Computed values

Formula & Space group & Theory & Result \\
\hline
monoclinic MnTeSe$_4$ & P2/m, No. 10 & r²SCAN+rVV10 & exfoliation energy 20.8 meV/Å²; exfoliation energy 85 meV/atom; layer work function 5.28 eV; layer net moment 3 μB per formula unit; layer thickness between outermost nuclei 3.15 Å \\
trigonal strontium cadmium iodide Sr$_2$CdI$_6$ & P$\bar{3}$1m, No. 162 & r²SCAN+rVV10 & exfoliation energy 9.7 meV/Å²; exfoliation energy 58 meV/atom; exfoliation energy from a better stacking 10.1 meV/Å² \\
monoclinic RbPaOBr$_4$ & C2/m, No. 12 & r²SCAN+rVV10 & exfoliation energy 12.3 meV/Å²; exfoliation energy 60 meV/atom; layer ionisation energy 7.76 eV; layer electron affinity 5.14 eV \\
rhombohedral Bi$_2$Sn$_3$Te$_2$S$_4$ & R$\bar{3}$m, No. 166 & r²SCAN+rVV10 & exfoliation energy 19.2 meV/Å²; exfoliation energy 26 meV/atom; layer ionisation energy 4.86 eV \\
monoclinic C$_7$H$_8$KNO$_3$ & P2$_1$/c, No. 14 & r²SCAN+rVV10 & exfoliation energy 13.5 meV/Å²; exfoliation energy 9 meV/atom; layer ionisation energy 4.97 eV; layer electron affinity 1.41 eV; layer thickness between outermost nuclei 14.83 Å \\
rhombohedral La$_6$SeCl$_8$ & R$\bar{3}$, No. 148 & r²SCAN+rVV10 & exfoliation energy 14.3 meV/Å²; exfoliation energy 43 meV/atom; layer states at Fermi level 0.48 per eV per atom; layer work function 3.83 eV; layer thickness between outermost nuclei 6.69 Å \\
rhombohedral strontium sulfide Sr$_4$S$_3$ & R$\bar{3}$m, No. 166 & r²SCAN+rVV10 & exfoliation energy 74.2 meV/Å²; exfoliation energy 165 meV/atom; layer states at Fermi level 0.50 per eV per atom; layer work function 3.62 eV; layer thickness between outermost nuclei 10.56 Å \\
ScOBr & Pmmn & r²SCAN+rVV10 & exfoliation energy 13.8 meV/Å²; exfoliation energy 32 meV/atom; layer ionisation energy 7.61 eV; layer electron affinity 3.86 eV \\
C4H8ClCuOS & P21/c & r²SCAN+rVV10 & exfoliation energy 15.3 meV/Å²; exfoliation energy 17 meV/atom; layer ionisation energy 5.12 eV; layer electron affinity 1.65 eV; layer thickness between outermost nuclei 9.02 Å \\
monoclinic vanadium molybdenum sulfide V$_2$MoS$_6$ & C2/m, No. 12 & r²SCAN+rVV10 & exfoliation energy 23.2 meV/Å²; exfoliation energy 69 meV/atom; exfoliation energy from a better stacking 24.4 meV/Å²; layer work function 5.83 eV; layer thickness between outermost nuclei 3.12 Å \\
Y3MgC3 & Pmma & r²SCAN+rVV10 & exfoliation energy 165.7 meV/Å²; exfoliation energy 297 meV/atom; layer states at Fermi level 0.40 per eV per atom; layer work function 4.04 eV; layer net moment 1.12 μB per formula unit \\
rhombohedral SiP$_2$S$_6$ & R3, No. 146 & r²SCAN+rVV10 & exfoliation energy 17.4 meV/Å²; exfoliation energy 57 meV/atom; layer ionisation energy 6.40 eV; layer electron affinity 4.20 eV \\
monoclinic manganese niobium selenide MnNbSe$_4$ & P2/m, No. 10 & r²SCAN+rVV10 & exfoliation energy 22.2 meV/Å²; exfoliation energy 82 meV/atom; exfoliation energy from a better stacking 22.5 meV/Å²; layer states at Fermi level 0.37 per eV per atom; layer work function 5.34 eV \\
trigonal GeB$_2$O$_3$F$_2$ & P31m, No. 157 & r²SCAN+rVV10 & exfoliation energy 55.8 meV/Å²; exfoliation energy 118 meV/atom; exfoliation energy without relaxing the layer 85.5 meV/Å²; layer step in vacuum level 3.74 eV; layer thickness between outermost nuclei 2.96 Å \\
monoclinic calcium neptunium chloride CaNp$_2$Cl$_8$ & C2/m, No. 12 & r²SCAN+rVV10 & exfoliation energy 12.3 meV/Å²; exfoliation energy 55 meV/atom; exfoliation energy from a better stacking 12.5 meV/Å² \\
monoclinic lithium manganese bromide LiMnBr$_3$ & P2$_1$/m, No. 11 & r²SCAN+U+rVV10 & exfoliation energy 12.2 meV/Å²; exfoliation energy 33 meV/atom; layer ionisation energy 7.36 eV; layer electron affinity 3.21 eV \\
trigonal Sr$_2$O(OH)$_2$ & P$\bar{3}$m1, No. 164 & r²SCAN+rVV10 & exfoliation energy 17.1 meV/Å²; exfoliation energy 30 meV/atom; exfoliation energy from a better stacking 27.9 meV/Å²; layer ionisation energy 4.53 eV; layer electron affinity 0.77 eV \\
orthorhombic RbBr·H$_2$O & Pmma, No. 51 & r²SCAN+rVV10 & exfoliation energy 34.7 meV/Å²; exfoliation energy 142 meV/atom; layer ionisation energy 4.97 eV; layer electron affinity 1.21 eV; layer thickness between outermost nuclei 5.41 Å \\
GeTe & Cmcm & r²SCAN+rVV10 & exfoliation energy 24.3 meV/Å²; exfoliation energy 109 meV/atom; exfoliation energy from a better stacking 29.2 meV/Å² \\
hexagonal sodium tin nitride NaSnN & P6$_3$mc, No. 186 & r²SCAN+rVV10 & exfoliation energy 111.3 meV/Å²; exfoliation energy 354 meV/atom; layer step in vacuum level 3.60 eV; layer thickness between outermost nuclei 2.47 Å \\
trigonal Nb$_3$PoBr$_7$ & P3m1, No. 156 & r²SCAN+rVV10 & exfoliation energy 13.5 meV/Å²; exfoliation energy 55 meV/atom; layer step in vacuum level 0.19 eV; layer thickness between outermost nuclei 3.92 Å \\
monoclinic tin iridium sulfide SnIrS$_3$ & P2$_1$/m, No. 11 & r²SCAN+rVV10 & exfoliation energy 21.8 meV/Å²; exfoliation energy 51 meV/atom; exfoliation energy from a better stacking 23.0 meV/Å²; layer states at Fermi level 0.27 per eV per atom; layer band overlap 0.25 eV \\
TiSn2Se6 & C2/m & r²SCAN+rVV10 & exfoliation energy 17.1 meV/Å²; exfoliation energy 70 meV/atom; exfoliation energy from a better stacking 17.7 meV/Å² \\
Mn2TeSe3 & Pm & r²SCAN+rVV10 & exfoliation energy 22.7 meV/Å²; exfoliation energy 88 meV/atom; layer states at Fermi level 0.33 per eV per atom; layer step in vacuum level 0.44 eV; layer net moment 6.04 μB per formula unit \\
monoclinic cobalt platinum selenide CoPtSe$_4$ & C2/m, No. 12 & r²SCAN+rVV10 & exfoliation energy 39.5 meV/Å²; exfoliation energy 150 meV/atom; exfoliation energy from a better stacking 40.3 meV/Å²; layer states at Fermi level 0.56 per eV per atom; layer work function 5.76 eV \\
RbTcO2F4 & P-421m & r²SCAN+rVV10 & exfoliation energy 10.7 meV/Å²; exfoliation energy 21 meV/atom; layer ionisation energy 9.10 eV; layer electron affinity 6.15 eV \\
NpBr2F & R3m & r²SCAN+rVV10 & exfoliation energy 12.4 meV/Å²; exfoliation energy 46 meV/atom; layer step in vacuum level 0.32 eV \\
orthorhombic ordered W$_{0.5}$Mo$_{0.5}$S$_2$ & Cmm2, No. 35 & r²SCAN+rVV10 & exfoliation energy 20.8 meV/Å²; exfoliation energy 60 meV/atom; exfoliation energy from a better stacking 22.5 meV/Å² \\
HfNbSe4 & C2/m & r²SCAN+rVV10 & exfoliation energy 21.9 meV/Å²; exfoliation energy 83 meV/atom; exfoliation energy from a better stacking 22.1 meV/Å²; layer states at Fermi level 0.39 per eV per atom; layer work function 5.16 eV \\
hexagonal MoS$_2$ (molybdenum(IV) sulfide) & P6$_3$/mmc, No. 194 & r²SCAN+rVV10 & exfoliation energy 20.8 meV/Å²; exfoliation energy 61 meV/atom; exfoliation energy from a better stacking 22.5 meV/Å²; layer ionisation energy 6.15 eV \\
monoclinic barium rhodium oxide Ba$_8$Rh$_2$O & C2/m, No. 12 & r²SCAN+rVV10 & exfoliation energy 35.8 meV/Å²; exfoliation energy 212 meV/atom; exfoliation energy from a better stacking 36.4 meV/Å²; layer states at Fermi level 0.55 per eV per atom; layer work function 2.55 eV \\
orthorhombic strontium tin oxide SrSn$_2$O$_3$ & Pcca, No. 54 & r²SCAN+rVV10 & exfoliation energy 9.2 meV/Å²; exfoliation energy 22 meV/atom; exfoliation energy from a better stacking 17.0 meV/Å² \\